Calculated properties

- Nb2V3Rh in P63/mmc, Ta substituting for Nb, 1 in 12: GGA-PBEsol density of states within about 0.4 eV of the Fermi energy 1.049 states/eV per atom
- hexagonal Ni7Co in P-6m2: GGA-PBEsol density of states within about 0.4 eV of the Fermi energy 1.496 states/eV per atom, near-E_F spin polarization -71.47 %, max. atomic spin moment m_s 1.795 μB
- tetragonal Cu4Ni5 in I4/mmm: BEEF-vdW density of states within about 0.4 eV of the Fermi energy 1.418 states/eV per atom
- hexagonal NiPd4Co3 in P-6m2, silver atom occupying a palladium lattice site (Ag_Pd) (site 2 of 2), with 25% silver: OFR2 density of states within about 0.4 eV of the Fermi energy 1.022 states/eV per atom, near-E_F spin polarization -66.07 %, net spin magnetization integrated over the cell 7.207 μB, max. atomic spin moment m_s 1.961 μB
- SrRu4Sb12 in Im-3, Bi substituting for Sb, 1 in 24: SCAN+rVV10 density of states within about 0.4 eV of the Fermi energy 0.624 states/eV per atom
- trigonal SnPd6Te2 in P31m, bromine atom occupying a tellurium lattice site (Br_Te), on 1 of 12 sublattice sites: GGA-PBEsol density of states within about 0.4 eV of the Fermi energy 0.436 states/eV per atom
- tetragonal Au5Ti3 in P4/mmm: r²SCAN+SOC density of states within about 0.4 eV of the Fermi energy 0.650 states/eV per atom, max. atomic spin moment m_s 0.697 μB, maximum absolute local orbital moment 0.056 μB
- monoclinic Au5Ba4Ge3 in Cm, neutral gold-on-germanium antisite (Au_Ge) (next to 2 Au and 1 Ge), 36-atom simulation cell: WC density of states within about 0.4 eV of the Fermi energy 0.420 states/eV per atom
- Sc2Zr3Zn2 in R3m, Mg substituting for Zn (next to 4 Sc, 3 Zn and 4 Zr), 1 in 8: r²SCAN (remark: doubtful: the average over energy may be far from the value at the Fermi level itself, and can even change the other way) density of states within about 0.4 eV of the Fermi energy 0.683 states/eV per atom
- La3IrPd2Sn3 in P-62m, neutral La interstitial, 27-atom cell: r²SCAN+SOC density of states within about 0.4 eV of the Fermi energy 0.438 states/eV per atom
- Mg4IrPtSi2 in P-6m2: HSE density of states within about 0.4 eV of the Fermi energy 0.130 states/eV per atom
- orthorhombic WP2: TASK density of states within about 0.4 eV of the Fermi energy 0.153 states/eV per atom
- hexagonal Co3Si in P63/mmc: OFR2 (remark: doubtful: a missing or small moment may come from starting with too little spin, or none) density of states within about 0.4 eV of the Fermi energy 1.215 states/eV per atom
- Yb4As3 in I-43d, neutral H interstitial, 28-atom cell: MVS density of states within about 0.4 eV of the Fermi energy 0.535 states/eV per atom
- hexagonal Nb2CP in P63/mmc: rSCAN density of states within about 0.4 eV of the Fermi energy 0.332 states/eV per atom
- trigonal MoZrS2Te2 in P3m1: HSEsol density of states within about 0.4 eV of the Fermi energy 0.215 states/eV per atom